Simulation summary

When a Ga atom (bonded to 4 O at 1.83 to 1.91 Å) in In-Ga-O in the amorphous phase (In:Ga at. ratio 1:1) (pristine structure from quench run 5) is calculated with r²SCAN (remark: such values missed their lab check; a learned potential made the glass), the quadrupole interaction constant C_Q of the ⁷¹Ga nucleus is 15.1 MHz and the η_Q is 0.08.

We ran r²SCAN on a Ga atom (bonded to 4 O; to 5 O without the defect; 2.05 Å from the defect) at an O vacancy (charge 0; the missing O was bonded to 3 Ga; nearest metals Ga at 2.1 Å, Ga at 2.1 Å, Ga at 2.3 Å, Ga at 3.0 Å and Ga at 3.2 Å) in amorphous Ga2O3 (a-Ga2O3) (remark: not checked against measurements; a learned potential made the glass; with the core hole its sign may differ) and found that its initial-state contribution to the Ga 1s binding energy shift from the average over Ga atoms in the defect-free film is 0.51 eV and its initial-state ΔBE(Ga 1s) vs. the same atom without the defect is 0.44 eV.